First-principles data

Crystal & Space group & Theory & Remark & Magnetization M [μ_B/atom] \\
\hline
Y₃Fe₄Rh₂Ge₂Si₄ & I4/mmm, no. 139 & r²SCAN & the magnetic order is undecided & 0.70 \\
Mn₃Fe₃BAs₂ & P6̄2m, no. 189 & r²SCAN & - & 1.67 \\
CaSn₆ & R3̄m, no. 166 & r²SCAN & - & 0.00 \\
MgTi₂Au & Pmmm, no. 47 & r²SCAN & - & 0.00 \\
Li6Mn2O5F3 & C2/m & r2SCAN+U & - & 0.00 \\
YNiHfN3 & C2 & r²SCAN & - & 0.00 \\
V₅Mn₂Zn₃ & Pmma, no. 51 & r²SCAN & - & 0.07 \\
Rb₃S₂F & R3̄c, no. 167 & r2SCAN+rVV10 & - & 0.00 \\